Crystal	Symmetry	System	Method	Remark	Result	measured
Ge3OSe5	#1	-	PBEsol	-	directionally averaged hole effective mass (harmonic mean) 0.868 m₀; energy of mixing ΔE_mix (reference states: GeO2 and GeSe2, both in space group P3121) 36.48 meV/atom	-
RhPdZnGa	F-43m	(110) surface, 17.0 Å film	r²SCAN	-	density of states within about 0.2 eV of the Fermi energy 0.373 states/eV per atom	-
Bi2Pd4Sr	-	(001) thin film, ≈11-Å-thick layer with the outermost Bi substituted by As, indices in the ordered crystal's lattice basis	PBEsol	-	WF 3.87 eV	-
LaNiSb	#194	(11-20) face, t_film = 8.7 Å	r²SCAN+rVV10	-	specific surface energy 1.32 J/m2	-
Cu2GeHgS3Se	#8	-	r²SCAN	doubtful: the gap is so narrow that the bands may be inverted	electron effective mass m* 0.06 m₀	-
COZr4	#30	neutral O self-interstitial (O_i), simulation box of 24 atoms	LDA	-	density of states within about 0.4 eV of the Fermi energy 0.677 states/eV per atom	-
palmierite-type Ba3Nb2O8	R-3m	Lu substituting for Ba (6-fold site), 1 in 12	LDA	-	theoretical width of the largest electronic gap close to EF 4.037 eV; theoretical E_LUMO − E_HOMO 0.000 eV	-
Sc6RuP2	P-62m	(10-10) surface, 18.5 Å film	PBEsol	-	density of states within about 0.2 eV of the Fermi energy 1.052 states/eV per atom	-
β1-Cu3Al	Fm-3m	Si substituting for Cu (next to 4 Al and 4 Cu), 1 in 24	PBEsol	-	substitution energy E_sub 0.63 eV	-
CoCuAl3	R3m	(11-20) surface, 5.5 Å film	r²SCAN	-	theoretical electronic band gap 0.00 eV	-
FeBi2F8	C2/m	(001) surface, 8.8 Å film	PBEsol+DMFT	-	largest screened d-shell local moment in the paramagnetic phase 3.921 μB; maximum instantaneous local moment of a d shell 3.932 μB	-
Co2FeSi	Fm-3m	-	PBEsol	-	cell parameter a 5.548 Å	a = 5.64 Å (bulk)
D022 VAl3	I4/mmm	Au substituting for V, 20% Au	OFR2	-	density of states within about 0.4 eV of the Fermi energy 0.382 states/eV per atom	-
B6As5Sb	Pm	neutral As vacancy (site 4 of 5), 48-atom cell	r²SCAN	-	average displacement of first-nearest-neighbor atoms away from the defect site 0.169 Å; largest displacement magnitude among host-lattice atoms 0.215 Å	-
hexagonal BMg3N3	-	vanadium-on-Mg substitution (3-fold site), substitution level 1/24	r²SCAN	-	cell parameter a 3.522 Å; lattice constant c 16.11 Å; avg. dopant–NN distance (3 neighbors) 1.989 Å; volume change per atom -0.091 %	-
ordered Hg0.5Zn0.5S	#33	(010) face, t_film = 4.0 Å	LDA	-	theoretical minimum direct energy gap 2.181 eV	-